DFT results

[optB88-vdW//r²SCAN+rVV10] bare Ru(0001), reaction TiI4 → TiI3* + I*, 1.01 nm² cell (remark: not checked against measurements; other bonds change too): E(adsorbed products) − E(separated reactants) = -5.46 eV
[r²SCAN+rVV10] one ruthenium atom on free-standing graphene with a six-atom hole (one ring) whose 6 rim atoms each carry one fluorine atom (remark: not checked against measurements; a trap on the path costs more to leave; the highest hop lies on one face, not in the crossing): penetration barrier through the sheet from the landing site = 1.22 eV
[harmonic transition-state theory on rev-vdW-DF2] reaction AlH(Me-amd)* → Al(Me-amd)* + H* on Al/Ni-terminated NiAl(110), Me-amd: N,N'-dimethylacetamidinate (remark: this method missed its lab check on barriers): log10 of the forward rate coefficient in s⁻¹ at 200 °C = 12.1, log10 of the forward rate coefficient in s⁻¹ at 300 °C = 12.3, log10 of the forward rate coefficient in s⁻¹ at 400 °C = 12.5, log10(k_rev/s⁻¹) at 300 °C, per site at unit coverages = 11.4
[ωB97M-V/SMD//B3LYP-D4] second transition state of Ti-O bond breaking during aqueous etching of TiO₂ with HCl (modeled by the TiF₃-OTi(OH)₃ cluster), 3 further explicit waters, etchant at 1 mol/L, its parts already together, a path on which the metal first binds the new group; at this point: H transfer: Wiberg bond index of the Ti–O bond to the leaving group = 0.56, IAO net charge q(Ti) of the central atom = 1.55 e, leaving O atom charge (IAO) = -0.79 e